At the SevenNet-0 (machine-learned potential) level, tetragonal ordered Ba0.5Sr1.5CuO2Se (I4mm) shows a heat of formation of -1.83 eV atom⁻¹. According to SevenNet-0 (machine-learned potential), rhombohedral Ba2Mg3Si (R-3m) has a heat of formation of -0.16 eV atom⁻¹. At the DFT (LDA) level, WAu5 (Cmmm) shows a heat of formation of 0.36 eV atom⁻¹. According to vdW-DF-cx, tetragonal SrCa2LaNi (P4/mmm) has a heat of formation of -0.07 eV atom⁻¹. According to DFT-PBEsol, BaSr2CaTe4 (Cmmm) has a heat of formation of -1.72 eV atom⁻¹. At the DFT (r2SCAN) level, tetragonal BeZnSi2As4 (I-4) shows a heat of formation of -0.28 eV atom⁻¹. According to DFT-PBEsol, ScAgCuCd (F-43m) has a heat of formation of -0.22 eV atom⁻¹. At the MACE-MPA-0 (machine-learned potential) level, Gd2S3-type Sc2O3 shows a heat of formation of -3.53 eV atom⁻¹. Experimentally, Sc2O3 (Ia-3) has a formation enthalpy of -1909.9 kJ/mol, or -3.959 eV/atom (298 K). At the DFT (r2SCAN) level, tetragonal BaLu2Ag3 (P4/mmm) shows a heat of formation of -0.26 eV atom⁻¹. According to DFT (r2SCAN), K2ScSbTeS3 (Pm) has a heat of formation of -1.30 eV atom⁻¹. At the DFT (r2SCAN) level, Pt4GeSi (P4mm) shows a heat of formation of -0.45 eV atom⁻¹. At the DFT (LDA) level, HfZrB4 (P6/mmm) shows a heat of formation of -1.11 eV atom⁻¹. At the SevenNet-l3i5 (machine-learned potential) level, HfCo2In (Fm-3m) shows a heat of formation of -0.32 eV atom⁻¹. According to hybrid DFT (HSE06), monoclinic AlGa3N3Sb (Cm) has a heat of formation of -0.19 eV atom⁻¹. At the DFT-PBEsol level, IrCuAl4 (I422) shows a heat of formation of -0.43 eV atom⁻¹. According to DFT-PBEsol, rhombohedral AlBAsSb (R3m) has a heat of formation of 0.37 eV atom⁻¹. According to mBEEF, monoclinic Cs2ScAlTe4 (C2) has a heat of formation of -1.21 eV atom⁻¹. According to PET-OMat-S (machine-learned potential), CaS2 (I4/mcm) has a heat of formation of -1.36 eV atom⁻¹. According to PET-MAD-S 1.6 (machine-learned potential), tetragonal InBSb2 (P-4m2) has a heat of formation of 0.29 eV atom⁻¹. According to PET-OMat-S (machine-learned potential), orthorhombic Y2RuPdZn (Imm2) has a heat of formation of -0.59 eV atom⁻¹. At the DFT (r2SCAN) level, rhombohedral ordered Sc0.4In0.4Ga0.2N (R3m) shows a heat of formation of -0.84 eV atom⁻¹. According to r²SCAN+D3(BJ), HfTiSe6 (Pm) has a heat of formation of -1.06 eV atom⁻¹. At the PBEsol+D3(BJ) level, monoclinic ordered Cs0.25Rb0.75Cl2 (Cm) (remark: doubtful: it includes the strain energy of another functional's geometry) shows a heat of formation of -1.52 eV atom⁻¹. At the DFT-PBEsol level, tetragonal TaVGe (P4/nmm) shows a heat of formation of -0.42 eV atom⁻¹. At the vdW-DF-cx level, monoclinic LaYTl2Te3S (Pm) (remark: doubtful: it includes the strain energy of another functional's geometry) shows a heat of formation of -1.22 eV atom⁻¹. According to DFT (r2SCAN), rhombohedral Ga7P2As5 (R3m) has a heat of formation of -0.47 eV atom⁻¹. At the hybrid DFT (HSE06) level, trigonal Zr3S4Te2 (P3m1) (remark: doubtful: it includes the strain energy of another functional's geometry) shows a heat of formation of -1.50 eV atom⁻¹. According to hybrid DFT (HSE06), CaFePtSi2 (I-4m2) has a heat of formation of -0.53 eV atom⁻¹. At the optB86b-vdW level, WTi4C5 (P-6m2) shows a heat of formation of -0.26 eV atom⁻¹. At the DFT (LDA) level, orthorhombic Ga4N3As (Pmm2) shows a heat of formation of -0.46 eV atom⁻¹. According to DFT (r2SCAN), monoclinic Sn6Se5Te (C2/m) has a heat of formation of -0.38 eV atom⁻¹. According to DFT-PBEsol, trigonal Ta2Ti4C3N3 (P3m1) has a heat of formation of -1.18 eV atom⁻¹.